1. KCaCO3F (11-20) surface [P-6m2], film thickness 7.7 Å: DFT-PBE E_surf 0.43 J/m²
2. Ta2VC3 (10-10) surface [P-3m1], film thickness 5.4 Å: vdW-DF-C09 (remark: doubtful: it includes the strain energy of another functional's geometry) E_surf 3.92 J/m²
3. rock-salt ZrN [Fm-3m], (001) surface, 6.8 Å film: DFT-PBEsol E_surf 1.61 J/m²
4. TaWMo (11-20) surface [P3m1], film thickness 4.5 Å: DFT-PBE E_surf 2.86 J/m²